Calculated properties

compound & space group & system & theory & remark & result \\
\hline
SiC & P6_3mc & substitutional Ge on the C site at the (6,2) double Shockley stacking fault on the (0001) plane, polytype 4H, Zhdanov sequence running towards the Si face, q = 0, referenced to its cubic (k) site in the bulk & r²SCAN (VASP) & not checked against measurements & relative energy of the site with local cubic stacking 0.9 Å from the fault midplane on the cation-face side 0.025 eV; site energy E_site in cubic (ABC) stacking at a distance of 1.6 Å from the central plane of the fault in the anion-face direction 0.024 eV; relative energy of the site with local cubic stacking 3.5 Å from the fault midplane on the cation-face side 0.028 eV; site energy E_site in cubic (ABC) stacking at a distance of 4.1 Å from the central plane of the fault in the anion-face direction 0.015 eV; site energy at 13.5 Å from the fault center toward the cation face (hexagonal stacking) 0.009 eV \\
Ge & Fd-3m & palladium interstitial at a coherent twin boundary (CTB) lying on (111), charge q = 0, vs. its ground-state bulk site & PBEsol on rescaled r²SCAN geometries (VASP) & not checked against measurements; the reference site may not be converged & E_seg (1.4 Å from the fault midplane, coordinated by 6 Ge) -0.074 eV \\